crystal & case & theory & result \\
\hline
initially clean Cu(110) surface with N at a coverage of 2.8 × 10¹⁴ cm⁻² & recoil ejection of N from the surface, one trajectory with 5.247 eV imparted along the outward normal to N lying 0.02 Å below the uppermost atom and held to the surface by 4 N-Cu bonds, 0.72 nm² surface cell at 0 K & r2SCAN molecular dynamics & E$_⊥$(N) at t = 6.47 fs 4.59 eV; E$_⊥$(N) at t = 13.75 fs 3.17 eV; E$_⊥$(N) at t = 21.32 fs 1.78 eV; E$_⊥$(N) at t = 34.54 fs 0.78 eV; E$_⊥$(N) at t = 51.32 fs 0.43 eV; E$_⊥$(N) at t = 76.58 fs 0.22 eV \\
GaN(0001) carrying 3 Cl per 4 outermost Ga & recoil ejection of N from the surface, one trajectory with 12.44 eV imparted along the outward normal to N lying 2.76 Å below the uppermost atom and held to the surface by 4 N-Ga bonds, 1.05 nm² surface cell at 0 K & r2SCAN molecular dynamics & E$_⊥$(N) at t = 49.71 fs 0.83 eV; E$_⊥$(N) at t = 64.56 fs 0.92 eV; E$_⊥$(N) at t = 76.51 fs 0.94 eV; E$_⊥$(N) at t = 90.89 fs 0.93 eV \\